Task: estimate the rev-vdW-DF2 result for solid Fe(C8H13SeSi)(C5H5) (C8H13SeSi has SMILES C[Si](C)(C)[Se]c1ccc[cH-]1) (molecular crystal, space group Pnma, 4 formula units per primitive cell).
Answer: density 1.656 g/cm³, shortest lattice constant 9.717 Å, middle lattice constant 10.282 Å, longest lattice constant 13.541 Å and lowest optical phonon wavenumber at Γ 24 cm-1

Task: estimate the transition-state theory on RPBE//r²SCAN+rVV10 result for the reaction O-H* + AlHMe2 → O-AlMe2* + H2 (first ligand exchange) on hydroxylated α-Al2O3(0001), with 15.3 bridging OH per nm² (1.37 nm² cell) (remark: r2SCAN+rVV10 missed its lab check on barriers; a higher saddle may lie on the way; other bonds change too).
Answer: log10 of the rate constant of crossing the barrier in s⁻¹ (from the adsorbed state, 100 °C) 8.0, log10 of the rate constant of crossing the barrier in s⁻¹ (from the adsorbed state, 200 °C) 9.0, log10 of the rate constant of crossing the barrier in s⁻¹ (from the adsorbed state, 300 °C) 9.7 and log10 of the rate constant of crossing the barrier in s⁻¹ (from the adsorbed state, 400 °C) 10.1

Task: estimate the LAK on r²SCAN geometries result for an O atom (bonded to 2 Ga and 1 Zn; 3.01 Å from the defect) at interstitial H (charge -1; as H on metal; nearest metals Zn at 1.6 Å, Ga at 1.7 Å, Ga at 3.1 Å, Zn at 3.2 Å and Zn at 3.4 Å) in a-GaZnO (Ga:Zn = 1:5) (remark: such values missed their lab check; a learned potential made the glass; usually not the lowest form at this charge).
Answer: quadrupole coupling C_Q of ¹⁷O 5.41 MHz

Q: What does ωB97M-V/C-PCM//B3LYP-D4 give for the hydrolytic cleavage of the Si–O bond in aqueous Si(OH)3-OH (no added explicit water, 1 mol L⁻¹ etchant, associative reaction path) (remark: this method missed its lab check; the change with temperature is unreliable)?
A: The log10 of the Eyring rate per bond in s⁻¹ (80 °C, in pure water) is -8.5 and the log10 of the Eyring rate per bond in s⁻¹ (160 °C, in pure water) is -5.5.

Task: estimate the RPBE//rev-vdW-DF2 result for CH3CH2OH(ads) → CH3CHOH(ads) + H(ads) on Mo(110) at a Cl precoverage of 8.9 nm⁻² (in-plane cell area 1.12 nm²) (remark: not checked against measurements; the layer rearranges into a higher form than its reference, and a lower one may exist; an adsorbed state may be short-lived).
Answer: reaction energy (each species adsorbed separately) 2.51 eV

Q: What does r²SCAN+rVV10//rev-vdW-DF2 give for Si2H6 adsorbed on Si-terminated CoSi2(111) precovered with 2.7 (Cp) per nm² (1.49 nm² cell) (remark: the same calculation in rev-vdW-DF2 missed its lab check on clean surfaces; the search may have missed a lower arrangement of the layer)?
A: The adsorption energy (negative if bound) is -0.36 eV.

Task: estimate the r²SCAN on r²SCAN+rVV10 geometries result for a surface Hf atom (bonded to 6 O, and to Cl of the adsorbate; 1.4 Å below the adsorbate-free surface's top heavy atom) beside intact adsorbed SiMeCl3 on amorphous HfO2 with 6.7 OH per nm² (coverage 0.84 per nm²) (remark: one small patch, and a learned potential made the glass; at best metastable, as a reacted form is lower; a bond of the surface opens).
Answer: Bader charge of Hf (ground state) 2.66 e and Bader charge of Hf (with the core hole, counting its charge) 2.80 e

Q: What does r²SCAN+rVV10 give for a ferroelectric Pca2_1 Hf0.5Zr0.5O2(001) film sandwiched between Mo(110) electrodes under short-circuit conditions (film 8 cation planes thick, ordered alloying, bcc Mo at the film's in-plane lattice constant, sharp monodomain, cubic fluorite reference for P, Ta monolayer substituting the top electrode's film-side first plane, polarization pointing from the bottom interface toward the top) (remark: not checked against measurements)?
A: The out-of-plane polarization in the film's middle as a share of the bulk's is 94 %.

Q: What does HISS give for a germanium vacancy (V_Ge) near the interface of SiO2 with (001)-oriented Si0.75Ge0.25 biaxially strained to match silicon (d = 2.1 Å into Si0.75Ge0.25, interface 1, 1 Ge + 3 Si neighbours bonded to the site, EF at VBM of Si0.75Ge0.25, Ge reference) (remark: one site in one model; the defect moves or rebonds away from this site; includes a wider rearrangement of the stack; its rebonding leaves an atom further out short of a bond; not checked against measurements)?
A: The formation energy (charge +1) is 2.20 eV and the formation energy (charge -1) is 2.81 eV.

Task: estimate the RPBE on r²SCAN geometries result for vacancy-mediated nickel diffusion in TiRu [Pm-3m, cubic] (substituting for Ru, as a complex with a vacant Ru site) (remark: not checked against measurements).
Answer: solute-vacancy binding energy (positive if they attract) 0.09 eV

Q: What does hybrid DFT (HSE06) give for silicon-site rhodium in β-Si3N4 (charge -1, spin 1, about C1 symmetry, nucleus: N with 2 Si at 1.65 to 1.66 Å and 1 Rh at 2.05 Å, 2.05 Å from the atom with the most spin)?
A: The net p spin on the atom (in its PAW sphere) is 0.100 electrons.

Task: estimate the transition-state theory on r²SCAN+rVV10 result for a single N adatom on Nb(100) (remark: this method missed its lab check on barriers; the program warned about an electronic state).
Answer: rate per path of hopping in the easiest direction (25 °C) 2.4e-16 s⁻¹, rate per path of hopping in the easiest direction (100 °C) 1.4e-10 s⁻¹, rate per path of hopping in the easiest direction (250 °C) 0.00052 s⁻¹ and rate per path of hopping in the easiest direction (400 °C) 2.3 s⁻¹

Task: estimate the HSE06 on r²SCAN+rVV10 geometries result for B1 CaO with 1 substitutional Zn on the Ca sublattice per 16-formula-unit supercell (I4mm, cell relaxed at zero pressure) (remark: not checked against measurements; functionals give different space groups).
Answer: calculated band gap 5.50 eV

Q: What does DD-PBE0 on HSE06 geometries give for silicon-site silver in zinc-blende SiC (3C polytype, charge 0, spin 3/2, about Td symmetry, nucleus: Si with 4 C at 1.89 Å, 5.34 Å from the atom with the most spin, mean of 12 alike)?
A: The net spin on the atom (in its Voronoi cell) is 0.000 electrons.

Task: estimate the RPBE on rescaled r²SCAN geometries result for an unsupported 0.78-nm-thick nanosheet with (111) faces, made of AlOs [Pm-3m, cubic] (9 atomic planes, both outermost planes Al, [1-21] transport at 300 K) (remark: not checked against measurements).
Answer: ballistic conductance per width 7.69 G₀/nm, ballistic conductance per cross-sectional area 0.757 ×10¹⁵ S/m², ratio to the bulk's ballistic conductance per area 0.564 and ratio to the bulk's conductivity (at the same constant relaxation time) 0.260

Task: estimate the PBEsol on r²SCAN geometries result for migration of the rhodium vacancy in AlRh [Pm-3m, cubic] (diffusion of a constituent element) (remark: not checked against measurements; activation energies built on it missed their lab check).
Answer: migration barrier (in all three dimensions) 3.51 eV